Simulation summary

Crystal; Space group; Case; Method; Remark; Result
C2H7N4SBr; P-1, #2; -; r2SCAN+rVV10; -; isochoric specific heat at 298 K 0.839 J/(g K)
V2Co2GaSb; I-42d, #122; -; r2SCAN; -; "rms displacement along one axis at 0 K (V) 0.039 Å; rms displacement along one axis at 0 K (Co) 0.037 Å; rms displacement along one axis at 0 K (Ga) 0.038 Å; rms displacement along one axis at 0 K (Sb) 0.031 Å"
GaMoO3; C2/c, #15; temperature: 600 K; r2SCAN+U; -; "frequency below which heat is carried (50%) 59 cm-1; frequency below which heat is carried (90%) 173 cm-1"
La2NiCoO6; R-3, #148; temperature: 300 K; r2SCAN+U; -; "median free path (heat carriers) 6.3 nm; median speed (heat carriers) 2.6 km/s; median lifetime (heat carriers) 2.9 ps"
TaVO5; P21/c; holes; r2SCAN + spin-orbit coupling; -; "Seebeck coefficient at 300 K (doping 1e+18 per cm³) 698 μV/K; Seebeck coefficient at 300 K (doping 1e+19 per cm³) 499 μV/K; Seebeck coefficient at 300 K (doping 1e+20 per cm³) 302 μV/K; Seebeck coefficient at 300 K (doping 1e+21 per cm³) 115 μV/K"
SrCu2(BO3)2; I4/mcm, #140; -; r2SCAN; -; net magnetic moment 0.00 μB/atom
Rb2Hg2PdCl8; C2/m, #12; free holes; r2SCAN + spin-orbit coupling; The holes are so heavy that they may hop rather than move in bands, which the calculation assumes; "Seebeck coefficient at 300 K (doping 1e+18 per cm³) 712 μV/K; Seebeck coefficient at 300 K (doping 1e+19 per cm³) 514 μV/K; Seebeck coefficient at 300 K (doping 1e+20 per cm³) 315 μV/K; Seebeck coefficient at 300 K (doping 1e+21 per cm³) 108 μV/K"
Bi4MgTe7; P-3m1; -; r2SCAN and r2SCAN+rVV10; -; "electronic permittivity 19.3; ionic permittivity 39.2; refractive index 4.39; birefringence 0.746; reflectance below the gap 0.395; electronic polarisability 82.6 Å³ per formula unit"